| compound | symmetry | experiment | theory | remark | formation energy [eV atom⁻¹] |
|---|---|---|---|---|---|
| La4AlIn3Se8 | Cm | - | PET-OMat-S (machine-learned potential) | - | -1.37 |
| hexagonal Pd2AuZn6 | P-62m | - | PBEsol | - | -0.29 |
| orthorhombic CoPt3 | Pmmm | - | vdW-DF | doubtful: it includes the strain energy of another functional's geometry | -0.02 |
| monoclinic Pb5SnS6 | P2/m | - | r²SCAN-L | doubtful: it includes the strain energy of another functional's geometry | -0.66 |
| orthorhombic Mg5Au6Ga | Immm | - | MACE-MPA-0 (machine-learned potential) | - | -0.54 |
| tetragonal HfFe4Ge6 | I-42m | - | PBEsol | - | -0.34 |
| Ca2RuCuO6 | R3 | - | optB88-vdW | doubtful: it includes the strain energy of another functional's geometry | -2.03 |
| tetragonal Sc6Ru4CuAu | I4/mmm | - | MS-B86bl | doubtful: it includes the strain energy of another functional's geometry | -0.60 |
| Na4Al2Sc2Te5Se3 | Cm | - | PBEsol | - | -1.00 |
| cubic CoAl | P213 | CoAl (Pm-3m): formation enthalpy -26 kcal/mol (298 K) | HSE06 | - | -0.24 |
| tetragonal Zr4CoPt | I422 | - | LDA | doubtful: it includes the strain energy of another functional's geometry | -0.52 |
| monoclinic KNa2Ga3Te6 | C2/m | - | OFR2 | doubtful: it includes the strain energy of another functional's geometry | -0.50 |
| monoclinic Ti2Se3 | P21/m | - | LDA | doubtful: it includes the strain energy of another functional's geometry | -1.23 |
| Ti6PdSb | Pm-3 | - | r2SCAN | - | -0.40 |
| orthorhombic MnFe4Co2 | Fmm2 | - | r2SCAN | - | 0.01 |
| tetragonal Zr2InGa2 | P4/mbm | - | r²SCAN+SOC | - | -0.58 |